{"compound": "the aqueous conversion of [Ce(C7H5O2)(H2O)7]²⁺ (capped square antiprismatic, doublet, ligand bound by 2 carboxyl O) to [Ce(C7H5O2)(H2O)6]²⁺ (dodecahedral, doublet, ligand bound by 2 carboxyl O)", "system": "balanced by liquid water; ligand, in any protonation state: benzoate", "method": "r²SCAN-D4/SMD//B3LYP-D4 with no outer waters", "remark": "not checked against measurements; Ce's f orbital was held fixed, which can move it by several kJ/mol", "standard Gibbs free energy change at 25 °C [kJ/mol]": 6.1}
{"compound": "CoSi2", "space_group": "Fm-3m", "system": "Fe on Si's site", "method": "optB86b-vdW on r²SCAN geometries", "local magnetic moment on Fe [μB]": 1.86}
{"compound": "protolytic ligand substitution of WBr₅(g) with CH₃CH(CH₃)OH(g) that produces W(CH₃CH(CH₃)O)Br₄(g) and releases HBr(g)", "method": "ωB97X-D3(BJ)", "entropy of activation at 298 K and 1 bar (doublet pathway, from separated reactants) [J/(mol K)]": -189.6, "zero-point energy correction to the activation enthalpy from separated reactants (doublet pathway) [kJ/mol]": -11.5}
{"compound": "gaseous CI2", "system": "name: diiodomethylene", "method": "binary-encounter-Bethe (BEB) theory on G0W0 levels//ωB97X-D3(BJ)", "remark": "not checked against measurements", "incident electron energy at maximum ionization cross section [eV]": 56}